crystal & space group & case & method & enthalpy of solution of Ni substituting for V [eV] & enthalpy of solution of Ni substituting for V at the solubility limit [eV] & volume change per Ni atom substituting for V [Å^3] & Ni–vacancy binding energy for Ni on the V site [eV] \\
\hline
CrB-type VB & Cmcm & dilute Ni solute & DFT-r2SCAN & 1.21 & 1.33 & -1.0 & 0.71 \\